Simulation summary

At the r²SCAN level, AgNbMoO6 (space group Ima2) shows a density of 4.56 g/cm³, an energy above competing phases of 69 meV/atom and a cohesive energy of 5.59 eV/atom.
At the r2SCAN+rVV10 level, ZrP₂O₆F₂ (space group P3̄m1, trigonal) shows a density of 3.24 g/cm³, an energy above competing phases of -30 meV/atom and a cohesive energy of 5.89 eV/atom.